Calculated properties

Compound & Space group & System & experiment & Method & Theoretical lowest direct band-gap energy E$_{dir}$ [eV] \\
\hline
Sc$_2$InN$_3$ & P$\bar{3}$m1, No. 164 & on the lattice of Sc2GaN3 & - & DFT (PBEsol) & 2.063 \\
cubic Ca$_2$Sn & - & - & Ca2Sn (Pnma): band gap = 0.9 eV (298 K) & DFT (PBEsol) & 0.670 \\
NaCuTiN$_2$ & P$\bar{4}$m2, No. 115 & - & - & DFT (PBEsol) & 1.398 \\
wurtzite GaAs & P6$_3$mc, No. 186 & +0.75% biaxial strain in the (0001) plane & unstrained GaAs (F-43m): band gap = 1.43 eV (bulk) & HSE06 hybrid DFT & 1.221 \\